Computed values

crystal & case & functional & remark & result \\
\hline
gaseous Ge(hmds) & name: (bis(trimethylsilyl)amido)germanium & binary-encounter-Bethe (BEB) theory on G0W0 levels//ωB97X-D3(BJ) & not checked against measurements & total ionization cross section at an incident electron energy of 8 eV 0.538 Å²; total ionization cross section at an incident electron energy of 10 eV 1.19 Å²; total ionization cross section at an incident electron energy of 12 eV 2.59 Å²; total ionization cross section at an incident electron energy of 15 eV 6.25 Å²; total ionization cross section at an incident electron energy of 20 eV 14.2 Å²; total ionization cross section at an incident electron energy of 30 eV 24.5 Å² \\
gaseous Cu(CO)3 & name: tricarbonylcopper & binary-encounter-Bethe (BEB) theory on G0W0 levels//ωB97X-D3(BJ) & not checked against measurements & total ionization cross section at an incident electron energy of 8 eV 0.437 Å²; total ionization cross section at an incident electron energy of 10 eV 0.808 Å²; total ionization cross section at an incident electron energy of 12 eV 1.23 Å²; total ionization cross section at an incident electron energy of 15 eV 1.93 Å²; total ionization cross section at an incident electron energy of 20 eV 3.89 Å²; total ionization cross section at an incident electron energy of 30 eV 7.53 Å² \\
gaseous Hf(OH)3 & name: trihydroxohafnium & binary-encounter-Bethe (BEB) theory on G0W0 levels//ωB97X-D3(BJ) & not checked against measurements & total ionization cross section at an incident electron energy of 8 eV 0.377 Å²; total ionization cross section at an incident electron energy of 10 eV 0.813 Å²; total ionization cross section at an incident electron energy of 12 eV 1.21 Å²; total ionization cross section at an incident electron energy of 15 eV 2.68 Å²; total ionization cross section at an incident electron energy of 20 eV 4.95 Å²; total ionization cross section at an incident electron energy of 30 eV 7.98 Å² \\
gaseous V(OMe)3 & name: trimethoxovanadium & binary-encounter-Bethe (BEB) theory on Hartree-Fock orbitals with an ωB97M-V threshold & not checked against measurements; its ionization threshold is unsure & total ionization cross section at an incident electron energy of 8 eV 0.0259 Å²; total ionization cross section at an incident electron energy of 10 eV 0.167 Å²; total ionization cross section at an incident electron energy of 12 eV 0.378 Å² \\
gaseous Co(OMe) & name: methoxocobalt & binary-encounter-Bethe (BEB) theory on Hartree-Fock orbitals with an ωB97M-V threshold & not checked against measurements; its ionization threshold is unsure; a ground state's spin is unsure; spin-contaminated & total ionization cross section at an incident electron energy of 8 eV 0.0461 Å²; total ionization cross section at an incident electron energy of 10 eV 0.509 Å²; total ionization cross section at an incident electron energy of 12 eV 1.04 Å²; total ionization cross section at an incident electron energy of 15 eV 1.95 Å² \\
gaseous Ni(OH)(iPr-amd) & name: (N,N'-diisopropylacetamidinato)(hydroxo)nickel & binary-encounter-Bethe (BEB) theory on G0W0 levels//ωB97X-D3(BJ) & not checked against measurements & total ionization cross section at an incident electron energy of 8 eV 0.0267 Å²; total ionization cross section at an incident electron energy of 10 eV 0.398 Å²; total ionization cross section at an incident electron energy of 12 eV 1.28 Å²; total ionization cross section at an incident electron energy of 15 eV 3.97 Å²; total ionization cross section at an incident electron energy of 20 eV 10.3 Å²; total ionization cross section at an incident electron energy of 30 eV 20.0 Å² \\
gaseous LuBr & name: lutetium monobromide & binary-encounter-Bethe (BEB) theory on G0W0 levels//ωB97X-D3(BJ) & not checked against measurements & total ionization cross section at an incident electron energy of 8 eV 0.369 Å²; total ionization cross section at an incident electron energy of 10 eV 1.13 Å²; total ionization cross section at an incident electron energy of 12 eV 2.18 Å²; total ionization cross section at an incident electron energy of 15 eV 4.03 Å²; total ionization cross section at an incident electron energy of 20 eV 6.22 Å²; total ionization cross section at an incident electron energy of 30 eV 8.58 Å² \\
gaseous RuMe2 & name: dimethylruthenium & binary-encounter-Bethe (BEB) theory on Hartree-Fock orbitals with an ωB97M-V threshold & not checked against measurements & total ionization cross section at an incident electron energy of 8 eV 0.0822 Å²; total ionization cross section at an incident electron energy of 10 eV 0.658 Å²; total ionization cross section at an incident electron energy of 12 eV 1.43 Å²; total ionization cross section at an incident electron energy of 15 eV 2.99 Å² \\
gaseous SiH2(SiMe3) & name: dihydrido(trimethylsilyl)silicon & binary-encounter-Bethe (BEB) theory on G0W0 levels//ωB97X-D3(BJ) & not checked against measurements & total ionization cross section at an incident electron energy of 8 eV 0.00982 Å²; total ionization cross section at an incident electron energy of 10 eV 0.388 Å²; total ionization cross section at an incident electron energy of 12 eV 1.23 Å²; total ionization cross section at an incident electron energy of 15 eV 3.35 Å²; total ionization cross section at an incident electron energy of 20 eV 7.89 Å²; total ionization cross section at an incident electron energy of 30 eV 13.8 Å² \\
gaseous W(C6H6)(CO)2 & name: (benzene)dicarbonyltungsten & binary-encounter-Bethe (BEB) theory on G0W0 levels//ωB97X-D3(BJ) & not checked against measurements & total ionization cross section at an incident electron energy of 8 eV 0.773 Å²; total ionization cross section at an incident electron energy of 10 eV 2.35 Å²; total ionization cross section at an incident electron energy of 12 eV 3.94 Å²; total ionization cross section at an incident electron energy of 15 eV 6.72 Å²; total ionization cross section at an incident electron energy of 20 eV 12.4 Å²; total ionization cross section at an incident electron energy of 30 eV 20.3 Å² \\
gaseous MoO(Me-amd) & name: (N,N'-dimethylacetamidinato)oxomolybdenum & binary-encounter-Bethe (BEB) theory on G0W0 levels//ωB97X-D3(BJ) & not checked against measurements & total ionization cross section at an incident electron energy of 8 eV 0.247 Å²; total ionization cross section at an incident electron energy of 10 eV 1.03 Å²; total ionization cross section at an incident electron energy of 12 eV 2.13 Å²; total ionization cross section at an incident electron energy of 15 eV 4.48 Å²; total ionization cross section at an incident electron energy of 20 eV 9.24 Å²; total ionization cross section at an incident electron energy of 30 eV 16.0 Å² \\
gaseous Fe(chd)(CO)3 & name: tricarbonyl(1,3-cyclohexadiene)iron & binary-encounter-Bethe (BEB) theory on Hartree-Fock orbitals with an ωB97M-V threshold & not checked against measurements; its ionization threshold is unsure & total ionization cross section at an incident electron energy of 8 eV 0.0293 Å²; total ionization cross section at an incident electron energy of 10 eV 0.494 Å²; total ionization cross section at an incident electron energy of 12 eV 1.13 Å²; total ionization cross section at an incident electron energy of 15 eV 2.60 Å²; total ionization cross section at an incident electron energy of 20 eV 6.23 Å²; total ionization cross section at an incident electron energy of 30 eV 13.4 Å² \\